DFT results

compound	system	functional	remark	result
the gas-phase reaction Cu(hfac)(CNMe) → Cu(hfac) + CNMe	CNMe: methyl isocyanide, hfac: hexafluoroacetylacetonato	PBE0-D3(BJ)	this method missed its lab check	bond dissociation enthalpy at 298 K 195.3 kJ/mol; reaction entropy at 298 K and 1 bar 129 J/(mol K)
gas-phase reaction WCl5(NH2Me) → WCl5 + MeNH2	-	PBE0-D3(BJ)	this method missed its lab check; spin-orbit coupling is treated only roughly	bond dissociation enthalpy at 298 K 128.7 kJ/mol; reaction entropy at 298 K and 1 bar 161 J/(mol K)
gas-phase reaction RhCl(CO)2 → RhCl(CO) + CO	-	CCSD(T)//PBE0-D3(BJ)	not checked against measurements; spin-orbit coupling is treated only roughly	bond dissociation enthalpy at 298 K 195.4 kJ/mol
gas-phase reaction WEt6 → WEt5 + Et	-	r2SCAN-D4//PBE0-D3(BJ)	-	bond dissociation enthalpy at 298 K 110.4 kJ/mol
gas-phase reaction Ti(NMe2)2 → Ti(NMe2) + NMe2	-	CCSD(T)//PBE0-D3(BJ)	not checked against measurements; the program warned about an electronic state	bond dissociation enthalpy at 298 K 366.3 kJ/mol
gas-phase reaction GaMe2(hfac) → GaMe2 + hfac	hfac: hexafluoroacetylacetonato	r2SCAN-D4//PBE0-D3(BJ)	not checked against measurements	bond dissociation enthalpy at 298 K 469.7 kJ/mol
gas-phase reaction RuH2(PF3)4 → RuH(PF3)4 + H	-	r2SCAN-D4//PBE0-D3(BJ)	not checked against measurements	bond dissociation enthalpy at 298 K 307.7 kJ/mol
the gas-phase reaction SnCl4(OMe2) → SnCl4 + Me2O	-	PBE0-D3(BJ)	not checked against measurements	bond dissociation enthalpy at 298 K 31.2 kJ/mol; reaction entropy at 298 K and 1 bar 145 J/(mol K)
gas-phase reaction Si(CH2SiMe3)Cl3 → SiCl3 + CH2SiMe3	-	CCSD(T)//PBE0-D3(BJ)	-	bond dissociation enthalpy at 298 K 397.4 kJ/mol
gas-phase reaction SiCl4(py) → SiCl4 + pyridine	py: pyridine	PBE0-D3(BJ)	not checked against measurements; a ligand is only loosely held	bond dissociation enthalpy at 298 K 12.3 kJ/mol; reaction entropy at 298 K and 1 bar 119 J/(mol K)
gas-phase reaction Al(OAc)3 → Al(OAc)2 + OAc	-	ωB97M(2)//PBE0-D3(BJ)	not checked against measurements	bond dissociation enthalpy at 298 K 585.4 kJ/mol
the gas-phase reaction AlMeCl2(py) → AlMeCl2 + pyridine	py: pyridine	ωB97M(2)//PBE0-D3(BJ)	this method missed its lab check	bond dissociation enthalpy at 298 K 147.1 kJ/mol
gas-phase reaction Mo(iPrCp)2H2 → Mo(iPrCp)H2 + iPrCp	-	r2SCAN-D4//PBE0-D3(BJ)	not checked against measurements; a ground state's spin is unsure	bond dissociation enthalpy at 298 K 464.1 kJ/mol
the gas-phase reaction HfCl(OH)3 → HfCl(OH)2 + OH	-	r2SCAN-D4//PBE0-D3(BJ)	not checked against measurements	bond dissociation enthalpy at 298 K 532.2 kJ/mol
gas-phase reaction TiCp2(NEt2)2 → TiCp2(NEt2) + NEt2	-	ωB97M-V//PBE0-D3(BJ)	not checked against measurements	bond dissociation enthalpy at 298 K 146.5 kJ/mol; Gibbs energy of reaction at 298 K and 1 bar 80 kJ/mol; Gibbs energy of reaction at 500 K and 1 bar 35 kJ/mol; Gibbs energy of reaction at 700 K and 1 bar -8 kJ/mol
the gas-phase reaction AlMe2(CH2tBu) → AlMe2 + CH2tBu	-	ωB97M-V//PBE0-D3(BJ)	not checked against measurements	bond dissociation enthalpy at 298 K 341.3 kJ/mol; Gibbs energy of reaction at 298 K and 1 bar 286 kJ/mol; Gibbs energy of reaction at 500 K and 1 bar 247 kJ/mol; Gibbs energy of reaction at 700 K and 1 bar 208 kJ/mol
the gas-phase reaction LaCp2(SiMe3) → LaCp2 + SiMe3	-	CCSD(T)//PBE0-D3(BJ)	not checked against measurements; a large T1 diagnostic	bond dissociation enthalpy at 298 K 240.7 kJ/mol
the gas-phase reaction Sc(tfac)3 → Sc(tfac)2 + tfac	tfac: trifluoroacetylacetonato	ωB97M(2)//PBE0-D3(BJ)	not checked against measurements; the functionals disagree widely	bond dissociation enthalpy at 298 K 489.6 kJ/mol
gas-phase reaction Mo(PhEt)(CO)3 → Mo(PhEt)(CO)2 + CO	PhEt: ethylbenzene	PBE0-D3(BJ)	this method missed its lab check	bond dissociation enthalpy at 298 K 233.6 kJ/mol; reaction entropy at 298 K and 1 bar 157 J/(mol K)
gas-phase reaction Ti(NMe2)3(NSi2H6) → Ti(NMe2)3 + NSi2H6	NSi2H6: disilylamido	CCSD(T)//PBE0-D3(BJ)	not checked against measurements	bond dissociation enthalpy at 298 K 450.6 kJ/mol
gas-phase reaction Y(dmamp)3 → Y(dmamp)2 + dmamp	dmamp: 1-dimethylamino-2-methyl-2-propoxo	r2SCAN-D4//PBE0-D3(BJ)	not checked against measurements; the functionals disagree widely	bond dissociation enthalpy at 298 K 484.5 kJ/mol
gas-phase reaction Ga(allyl)Me2 → GaMe2 + allyl	-	ωB97M(2)//PBE0-D3(BJ)	not checked against measurements	bond dissociation enthalpy at 298 K 257.8 kJ/mol
the gas-phase reaction Zn(SiCl3)Cl → ZnCl + SiCl3	-	PBE0-D3(BJ)	-	bond dissociation enthalpy at 298 K 283.7 kJ/mol; reaction entropy at 298 K and 1 bar 164 J/(mol K)
gas-phase reaction LaCp2F → LaCp2 + F	-	CCSD(T)//PBE0-D3(BJ)	not checked against measurements; a large T1 diagnostic	bond dissociation enthalpy at 298 K 649.2 kJ/mol
gas-phase reaction Zn(iBu)Cl → ZnCl + iBu	-	r2SCAN-D4//PBE0-D3(BJ)	the same calculation in ωB97M-V missed its lab check	bond dissociation enthalpy at 298 K 279.7 kJ/mol
the gas-phase reaction Si(CF3)(OMe)3 → Si(OMe)3 + CF3	-	PBE0-D3(BJ)	-	bond dissociation enthalpy at 298 K 366.9 kJ/mol; reaction entropy at 298 K and 1 bar 191 J/(mol K)
gas-phase reaction W(CO)5(PEt3) → W(CO)4(PEt3) + CO	-	CCSD(T)//PBE0-D3(BJ)	-	bond dissociation enthalpy at 298 K 179.3 kJ/mol
gas-phase reaction AlF → Al + F	-	CCSD(T)//PBE0-D3(BJ)	not checked against measurements	bond dissociation enthalpy at 298 K 669.6 kJ/mol
gas-phase reaction Cu(NMe2) → Cu + NMe2	-	ωB97M-V//PBE0-D3(BJ)	not checked against measurements	bond dissociation enthalpy at 298 K 185.1 kJ/mol; Gibbs energy of reaction at 298 K and 1 bar 146 kJ/mol; Gibbs energy of reaction at 500 K and 1 bar 120 kJ/mol; Gibbs energy of reaction at 700 K and 1 bar 95 kJ/mol
gas-phase reaction TeMe(CF3) → TeMe + CF3	-	ωB97M(2)//PBE0-D3(BJ)	spin-orbit coupling is treated only roughly	bond dissociation enthalpy at 298 K 223.3 kJ/mol
gas-phase reaction BMe(OMe)2 → BMe(OMe) + OMe	-	r2SCAN-D4//PBE0-D3(BJ)	not checked against measurements	bond dissociation enthalpy at 298 K 524.1 kJ/mol
the gas-phase reaction LaCl2(SH) → LaCl2 + SH	-	ωB97M(2)//PBE0-D3(BJ)	not checked against measurements	bond dissociation enthalpy at 298 K 388.2 kJ/mol